Calculated properties

LDA (VWN) gives LaPrCl6 in P-6 (+2.4% biaxial strain in the (0001) plane) a magnetic moment of 0.25 μB/atom.
PBE predicts that the tin oxide SnO2 in No. 56 has a calculated band gap of 0.63 eV. In experiments on SnO2 (P42/mnm), the band gap is 3.64 eV.
SevenNet-0 (machine-learned potential) predicts that the molybdenum phosphide MoP in No. 187 has a lowest optical phonon at the zone centre (negative if imaginary) of 262.1 cm⁻¹.
r2SCAN predicts that PdNiGe2 in P4mm has a density of states at the Fermi level of 0.275 states/eV per atom and a mean Fermi velocity of 7.083 10⁵ m/s.